DFT results

| formula | space group | system | functional | remark | A_iso(¹¹⁵In) [MHz] | ¹¹⁵In dipolar hyperfine coupling T (A∥ = A_iso + 2T) [MHz] |
|---|---|---|---|---|---|---|
| bixbyite indium oxide | Ia-3 | Al atom occupying an In lattice site paired with a Mo atom occupying an In lattice site, charge +2, spin 1/2, on the In site with 6 O at a mean 2.18 Å and the In site with 6 O at a mean 2.19 Å, about C1 symmetry, nucleus: In with 6 O at 2.11 to 2.28 Å, 3.38 Å from the atom with the most spin | PBEsol on HSE06 geometries | the isotropic part lacks core polarization | 481 | 5.47 |
| indium phosphide | - | O atom occupying a P lattice site paired with a Si atom occupying an In lattice site, charge +1, spin 1/2, about Cs symmetry, nucleus: In with 4 P at 2.55 to 2.58 Å, 4.17 Å from the atom with the most spin, mean of 2 alike | HSE06 | this charge is never the stable one; the isotropic part lacks core polarization | 55.5 | 3.58 |